Calculated properties

| crystal | space group | system | theory | remark | result |
|---|---|---|---|---|---|
| monoclinic Sn3SiO8 | C2 | - | DFT (LDA) | doubtful: it includes the strain energy of another functional's geometry | formation energy -2.0 eV per atom |
| scheelite-type NaReO4 | - | lattice fixed to that of AgReO4 | DFT (r2SCAN) | - | bulk modulus 31 GPa |
| orthorhombic PbSnSTe | Pmmn | uniaxial strain ε = +2.4% along [001] | DFT (PBE) | - | lattice constant a 4.308 Å; lattice constant b 6.244 Å; lattice constant c 8.983 Å; density 6.673 g/cm³; mean distance to the nearest neighbour 2.995 Å; shortest distance from S to its first shell of neighbours 2.860 Å |
| orthorhombic HgPbSSe | Pmm2 | - | DFT (PBEsol) | - | density 6.813 g/cm³; mean distance to the nearest neighbour 2.656 Å; lattice constant a 4.355 Å; lattice constant b 4.552 Å; lattice constant c 6.378 Å; mean distance from the Pb site to its 4 nearest neighbours 2.873 Å |